DFT results

orthorhombic Sn$_{2}$SeTe (Amm2), biaxially strained by -1.5% in the (001) plane | rev-vdW-DF2 | lattice constant a: 4.379 Å | lattice constant b: 4.327 Å | lattice constant c: 12.13 Å | density: 6.417 g/cm³ | mean distance to the nearest neighbour: 2.853 Å | shortest distance from Te to its first shell of neighbours: 2.971 Å
Ga4As3P (P-43m) | DFT-PBEsol | lattice constant a: 5.606 Å | density: 5.040 g/cm³ | mean distance to the nearest neighbour: 2.405 Å